{"formula": "tetragonal RuNiIr", "sg": "I4mm", "xc": "DFT-HSE06", "calculated bandgap [eV]": 0.00}
{"formula": "V2AlC", "sg": "R-3m", "xc": "DFT-HSE06", "calculated bandgap [eV]": 0.00, "expt.": "V2AlC (MAX phase, P63/mmc): band gap 0 eV (a metal, no gap)"}
{"formula": "rhombohedral ordered Sr0.5Ca0.5S0.5Se0.5", "sg": "R3m", "xc": "revM11", "calculated bandgap [eV]": 7.97}
{"formula": "tetragonal Pd4PtAg4", "sg": "I4/mmm", "case": "uniaxial strain ε = +2% along [001]", "xc": "AM05", "calculated bandgap [eV]": 0.00}